Computed values

When GaAs (F-43m) at a substitutional S doping level of 8.1×10²⁰ cm⁻³ (As-site dopant fraction x = 3.7%) (periodic array of neutral dopants, at the undoped r2SCAN lattice, no spin-orbit coupling) is calculated with r²SCAN (remark: not checked against measurements), the Fermi level relative to the conduction band minimum in the rigid-band model of the undoped host with the same number of electrons is 0.783 eV and the rigid-band density of states at the Fermi level of the undoped host at the same electron concentration is 3.8e+21 per eV per cm³.
We ran LAK on r2SCAN geometries on SiGe (F-43m) at a substitutional Bi doping level of 7.3×10²⁰ cm⁻³ (Ge-site dopant fraction x = 3.12%) (ordered alloy, periodic array of neutral dopants, at the undoped r2SCAN lattice, no spin-orbit coupling) (remark: not checked against measurements) and found that its Fermi level relative to the conduction band minimum in the rigid-band model of the undoped host with the same number of electrons is 0.226 eV and its rigid-band density of states at the Fermi level of the undoped host at the same electron concentration is 5.1e+21 per eV per cm³.